Computed values

tetragonal calcium tin oxide Ca3SnO5 (I4/mcm)
functional: r²SCAN
electron effective mass: 0.42 m₀

rhombohedral TiSn3S7Se (R3m), -1% uniaxial strain along [0001]
functional: r²SCAN
electron effective mass: 0.56 m₀

Ga2AlB2N5 (Imm2), +1.8% shear strain between [010] and [001]
functional: PBEsol
remark: doubtful: two programs disagree under PBEsol
electron effective mass: 0.46 m₀

monoclinic Fr3CuAg2Bi2 intermetallic (C2/m)
functional: PBEsol
electron effective mass: 0.17 m₀

rhombohedral manganese tungsten oxide Mn3WO6 (R-3)
functional: rSCAN
remark: not the ground state; doubtful
electron effective mass: 1.80 m₀

tetragonal barium aluminum sulfide BaAl2S4 (I422)
functional: PBEsol
remark: doubtful
electron effective mass: 0.63 m₀

triclinic ZnAl2S2TeSe (P1), on the lattice of ZnGa2S2TeSe
functional: PBEsol+U
electron effective mass: 0.30 m₀

orthorhombic Li3PSe4 (Pmn21), -0.8% biaxial strain in the (010) plane
functional: PBEsol
remark: doubtful
electron effective mass: 0.62 m₀

monoclinic C6H3F3 (C2/c), at 2 GPa
functional: HSE06+D3
electron effective mass: 2.56 m₀

Kr (Im-3m)
functional: HSEsol
electron effective mass: 0.53 m₀
expt.: Kr (solid, Fm-3m): electron mass = 0.5 m_e (from Wannier series of methyl iodide impurity, impurity absorption spectra)

rhombohedral ordered Rb0.5K0.5ClF6 (R-3), +1% biaxial strain in the (11-20) plane
functional: r²SCAN
remark: doubtful
electron effective mass: 3.74 m₀

PbLaFeSnO6 (Pc)
functional: r²SCAN
remark: not the ground state
electron effective mass: 1.50 m₀